First-principles data

Sc5Te2 (space group Cmcm)
functional: r²SCAN
net spin moment (with spin-orbit coupling): 1.13 μB per formula unit

Ca3Ac2Sb3O14 (space group C2/m)
functional: r²SCAN
net spin moment (with spin-orbit coupling): 0.94 μB per formula unit

Y6RhTe2 (space group P-62m)
functional: r2SCAN+rVV10
net spin moment (with spin-orbit coupling): 0.93 μB per formula unit

Sc<sub>8</sub>IrZn<sub>2</sub> (space group C2/m, monoclinic)
functional: r²SCAN
net spin moment (with spin-orbit coupling): 1.52 μB per formula unit

Y<sub>5</sub>Al<sub>2</sub>Bi<sub>2</sub> (space group Cmce, orthorhombic)
functional: r2SCAN+rVV10
net spin moment (with spin-orbit coupling): 0.88 μB per formula unit

NaHfCl14 (space group P1)
functional: r2SCAN+rVV10
net spin moment (with spin-orbit coupling): 1.00 μB per formula unit

Pa<sub>2</sub>ScB<sub>6</sub>C<sub>3</sub> (space group P6/mmm, hexagonal)
functional: r²SCAN
net spin moment (with spin-orbit coupling): 0.00 μB per formula unit

Ti<sub>4</sub>Mn<sub>3</sub>Ir (space group Pmmm, orthorhombic)
functional: r²SCAN
net spin moment (with spin-orbit coupling): 1.51 μB per formula unit

Sr<sub>21</sub>In<sub>8</sub>Pb<sub>7</sub> (space group Fm-3m, cubic)
functional: r²SCAN
net spin moment (with spin-orbit coupling): 0.00 μB per formula unit

Ba<sub>6</sub>Ir<sub>2</sub>In (space group Immm, orthorhombic)
functional: r²SCAN
net spin moment (with spin-orbit coupling): 0.68 μB per formula unit

Sc<sub>11</sub>Mg<sub>9</sub>Pt<sub>4</sub> (space group Cmmm, orthorhombic)
functional: r²SCAN
net spin moment (with spin-orbit coupling): 1.12 μB per formula unit

La<sub>2</sub>AuGa (space group Amm2, orthorhombic)
functional: r²SCAN
net spin moment (with spin-orbit coupling): 0.06 μB per formula unit